[r2SCAN+rVV10] AgCu3In4Te8 (silver copper indium telluride) (P1), (-211) facet, top layer half a layer of Te, then AgCu3In4Te4, from the bulk band edges: electron affinity = 4.38 eV
[HSE06 hybrid DFT] CdMgGe2As4(001) surface (I-4), top layer half a layer of As, then MgGe, from the bulk band edges: electron affinity = 4.30 eV
[r2SCAN meta-GGA] DyCuW2O8 (P-1), (001) surface, ending in half a plane of Cu over O, from the bulk band edges (remark: 4f levels left out): electron affinity = 4.84 eV
[HSE06 hybrid DFT] SrGa2As2 (strontium gallium arsenide) (P2/m), (001) facet, top layer Ga, then As and Sr, from the bulk band edges: electron affinity = 2.81 eV
[HSE06 hybrid DFT] Mg3HgSe4 (magnesium mercury selenide) (Pmn21), (010) facet, top layer MgHgSe2, then Mg2Se2, from the bulk band edges: electron affinity = 4.17 eV
[HSE06 hybrid DFT] AlAg2AsSe4(110) surface (I-4), top layer AgAlSe2, then Se, from the bulk band edges: electron affinity = 4.05 eV
[r2SCAN meta-GGA] Ba3BO3P(10-10) surface (P63/mmc), top layer 2 O, then Ba2B, from the bulk band edges: electron affinity = 0.57 eV
[r2SCAN+U] manganese(IV) selenite(001) surface (P21/c), top layer O, then Se, from the bulk band edges: electron affinity = 6.28 eV
[r2SCAN meta-GGA] CuCdGaS3 (copper cadmium gallium sulfide) (Cm), (010) facet, top layer CuCdGaS3, then CuCdGaS3, from the bulk band edges: electron affinity = 4.42 eV
[HSE06 hybrid DFT] shandite SnInCo3S2(01-12) surface, top layer CoInSn, then S, from the bulk band edges: electron affinity = 3.56 eV
[HSE06 hybrid DFT] Ba2Nb6O21Te2(111) surface (C2/m), top layer O, then O, Te, O, Ba and O, from the bulk band edges: electron affinity = 4.37 eV
[r2SCAN meta-GGA] PdAuF5 (palladium gold fluoride) (P-1), (01-1) facet, top layer F, then F and PdAuF, from the bulk band edges: electron affinity = 6.88 eV
[HSE06 hybrid DFT] C4H5LiO2(20-1) surface (C2/c), top layer H (out of H3CO), then HC, H, C, H2CO (out of H3CO) and LiC, from the bulk band edges: electron affinity = 1.89 eV
[r2SCAN meta-GGA] LiTaF6 (R-3), (11-26) surface, ending in half a plane of F over F, half a plane of F and LiTa, from the bulk band edges: electron affinity = 3.84 eV
[r2SCAN meta-GGA] half-Heusler BiNiSc(111) surface, top layer Sc, then Ni, from the bulk band edges: electron affinity = 3.05 eV
[HSE06 hybrid DFT] monoclinic magnesium wolframate(010) surface, top layer 2 O, then Mg, from the bulk band edges: electron affinity = 3.17 eV
[r2SCAN meta-GGA] TiCaGeO5(110) surface (C2/c), top layer O, then CaGeO, from the bulk band edges: electron affinity = 4.60 eV
[HSE06 hybrid DFT] barium orthothiosilicate(001) surface (Pnma), top layer Ba, then 2 S, BaS2, Si, Si and BaS, from the bulk band edges: electron affinity = 1.03 eV
[HSE06 hybrid DFT] Ca2Ta2O7 (Fd-3m), (110) surface, ending in half a plane of O over half a plane of CaTa, half a plane of O and CaTaO3, from the bulk band edges: electron affinity = 2.41 eV
[r2SCAN meta-GGA] Sr4CN4(100) surface (Pnma), top layer Sr, then N, N and Sr, from the bulk band edges (remark: The ionisation energy lies outside the usual range, so it may be wrong): electron affinity = 0.14 eV
[r2SCAN+rVV10] CdZn2Se3 (cadmium zinc selenide) (Cc), (101) facet, top layer Se, then CdZn2Se, from the bulk band edges: electron affinity = 4.37 eV
[HSE06 hybrid DFT] Zn2Te3O8 (C2/c), (201) surface, ending in Te over O, O, 2 O and Zn, from the bulk band edges: electron affinity = 2.16 eV
[r2SCAN meta-GGA] CaLa2ZrO6 (calcium lanthanum zirconium oxide) (R-3), (10-14) facet, top layer 2 O, then LaO, from the bulk band edges: electron affinity = 0.94 eV
[r2SCAN+rVV10] Cu2CdGeTeSe3 (Cm), (001) surface, ending in half a plane of Cu over TeSe, from the bulk band edges: electron affinity = 4.44 eV